gas-phase reaction cyclo[C(CH2)CHCHCHCH] → cyclo[C(CH)CHCHCHCH] + H
functional: optB88-vdW//PBE0-D3(BJ)
ΔrH(298 K): 459.6 kJ mol⁻¹

hcp titanium
functional: TASK
remark: not checked against measurements; the lattice has imaginary phonons at 295 K in one or more functionals
specific Sharvin conductance, (0001) plane: 0.639 ×10¹⁵ S/m²
specific Sharvin conductance, (10-10) plane: 0.587 ×10¹⁵ S/m²
specific Sharvin conductance, (11-20) plane: 0.599 ×10¹⁵ S/m²
specific Sharvin conductance, (10-11) plane: 0.601 ×10¹⁵ S/m²
ballistic conductance per area, mean over all planes: 0.609 ×10¹⁵ S/m²

gaseous ReCl5
functional: ωB97M-V//ωB97X-D3(BJ)
remark: the singlet is spin-contaminated, so the true gap may be twice this; strong spin-orbit coupling is left out
singlet–triplet energy difference (singlet minus triplet): 32.3 kJ mol⁻¹

the gas-phase ligand exchange AlF3 + TiCl4 → AlClF2 + TiCl3F
functional: ωB97X-D3(BJ)
Al–F interatomic distance for the bond that reacts in the first reactant: 1.64 angstrom
Mayer's bond order for the reacting aluminum-fluorine bond in the first-listed reactant: 1.15
q(Al) (Hirshfeld, reactant 1): 0.86 e
length of the reacting Ti–Cl bond in the second reactant: 2.16 angstrom
MBO of the reacting Ti–Cl bond in reactant 2: 1.20
Hirshfeld charge of the titanium atom in the second reactant: 0.42 e